First-principles data

crystal & case & method & remark & harmonic vibrational frequency [cm-1] \\
\hline
alpha-cristobalite SiO$_2$ (101) surface carrying 4.9 × 10¹⁴ single silanols/cm² & band of the Si-O stretch of O bonded to Hf and Si (mixed with the Hf-O stretch of O bonded to Hf and Si; one mode per cell) at the reacting site after the step O-HfCl3* + H2 → O-HfHCl2* + HCl (earlier: HfCl4 binds at O-H and loses Cl as HCl), supercell cross-section 1.6 nm² & HSE06-D3(BJ) & such values missed their lab check in r2SCAN+rVV10; the product may have lower forms & 1037 \\